Formula, Symmetry, Case, Method, Remark, Result
B2 NiMn, No. 221, -, DFT-LDA, -, DOS near EF (about ±0.4 eV) 0.737 states/eV per atom; spin polarization P close to the Fermi level -45.15 %; largest single-site spin moment (m_max) 3.610 Bohr magnetons
Y3ZnN, Pm-3m, -, GGA-PBEsol, -, DOS near EF (about ±0.4 eV) 0.808 states/eV per atom; Hill-averaged shear modulus GH 62.42 GPa; VRH Young's modulus 151.7 GPa; elastic constant C11 184.3 GPa; elastic constant C12 41.02 GPa; elastic constant C44 56.93 GPa
TaRh, No. 51, -, DFT-LDA, -, DOS near EF (about ±0.4 eV) 0.916 states/eV per atom
Ru3As2, No. 164, -, r²SCAN, -, DOS near EF (about ±0.4 eV) 0.665 states/eV per atom
Ba4PbP, No. 123, -, HSE, -, DOS near EF (about ±0.4 eV) 0.432 states/eV per atom; Hill-averaged shear modulus GH 11.66 GPa; VRH Young's modulus 30.20 GPa; elastic constant C11 40.42 GPa; elastic constant C12 22.86 GPa; elastic constant C13 9.97 GPa
Hf8VMo, P2/m, 1 + 1 superlattice, BEEF-vdW, -, DOS near EF (about ±0.4 eV) 1.071 states/eV per atom; spin polarization P close to the Fermi level -8.35 %; largest single-site spin moment (m_max) 1.525 Bohr magnetons
Nb3Ta2Mo2, No. 166, -, GGA-PBEsol, -, DOS near EF (about ±0.4 eV) 0.957 states/eV per atom
Ta4MoWFe2, No. 123, superlattice with a 1 + 1 repeat, TM, -, DOS near EF (about ±0.4 eV) 0.690 states/eV per atom; spin polarization P close to the Fermi level 22.17 %; largest single-site spin moment (m_max) 1.031 Bohr magnetons
Co2Al2SiGe, No. 99, superlattice with a 1 + 1 repeat, r²SCAN, doubtful, DOS near EF (about ±0.4 eV) 0.352 states/eV per atom; largest single-site spin moment (m_max) 0.587 Bohr magnetons
In2Al2PNSb2, No. 25, superlattice with a 1 + 1 repeat, r2SCAN+rVV10, -, DOS near EF (about ±0.4 eV) 0.166 states/eV per atom
Y2GaSn2, No. 71, -, r²SCAN, -, DOS near EF (about ±0.4 eV) 0.477 states/eV per atom
TaNbPd2, No. 49, superlattice with a 2 + 2 repeat, HSE12+SOC, -, DOS near EF (about ±0.4 eV) 0.445 states/eV per atom